First-principles data

Within PW6B95-D3(BJ)//ωB97X-D3(BJ), the reactant complex of the gas-phase oxidative addition Mo(CH2CHCH2)Cp(CO) + HI → MoH(CH2CHCH2)CpI(CO) (singlet) (remark: not checked against measurements) is found to have a ΔH(298 K) relative to separated reactants of -78.0 kJ mol⁻¹.
Within PW6B95-D3(BJ)//ωB97X-D3(BJ), the reactant complex of the gas-phase abstraction Rh(cod)Cp + OH → Rh(cyclo[CH2CH2CHCHCH2CHCHCH])Cp + H2O (doublet; cod: 1,5-cyclooctadiene) (remark: not checked against measurements) is found to have a ΔH(298 K) relative to separated reactants of -69.4 kJ mol⁻¹.